Computed values

amorphous In-Ga oxide (In:Ga = 2:1), In atom (bonded to 5 O; 2.86 Å from the defect) at an O vacancy holding two H (charge +2; as one H on metal and a hydroxyl; the missing O was bonded to 2 In and 2 Ga; nearest metals Ga at 1.9 Å, In at 2.2 Å, In at 2.3 Å, Ga at 3.3 Å and Ga at 3.5 Å) / DFT-r2SCAN (remark: not checked against measurements; a learned potential made the glass; without the cell's charged background, about 0.2 eV higher per unit of positive charge; with the core hole its sign may differ) / initial-state In 1s binding-energy shift (relative to its element's mean in the defect-free film): 0.03 eV / initial-state In 1s binding-energy shift (relative to the same atom without the defect): 0.19 eV
amorphous In-Ga-Zn oxide (In:Ga:Zn = 2:1:3), In atom (bonded to 6 O; 2.82 Å from the defect) at interstitial H (charge -1; as a hydroxyl; nearest metals Zn at 2.6 Å, Zn at 2.6 Å, In at 2.6 Å, In at 2.8 Å and In at 2.8 Å) / DFT-r2SCAN (remark: not checked against measurements; a learned potential made the glass; it may ionize in a larger cell; metals trap two of the electrons, and in HSE06 such forms are almost never as stable as charge +1; includes a lasting rearrangement of the glass; without the cell's charged background, about 0.2 eV higher per unit of positive charge; with the core hole its sign may differ) / initial-state In 1s binding-energy shift (relative to its element's mean in the defect-free film): -0.30 eV / initial-state In 1s binding-energy shift (relative to the same atom without the defect): 0.08 eV
amorphous indium gallium zinc oxide with an atomic ratio of In:Ga:Zn = 1:4:1, In atom (bonded to 6 O; 3.59 Å from the defect) at interstitial H (charge -1; as a hydroxyl; nearest metals Ga at 2.5 Å, Zn at 2.7 Å, In at 2.7 Å, Ga at 3.0 Å and In at 3.0 Å) / DFT-r2SCAN (remark: not checked against measurements; a learned potential made the glass; it may ionize in a larger cell; metals trap two of the electrons, and in HSE06 such forms are almost never as stable as charge +1; includes a lasting rearrangement of the glass; without the cell's charged background, about 0.2 eV higher per unit of positive charge; with the core hole its sign may differ) / initial-state In 1s binding-energy shift (relative to its element's mean in the defect-free film): -0.12 eV / initial-state In 1s binding-energy shift (relative to the same atom without the defect): -0.55 eV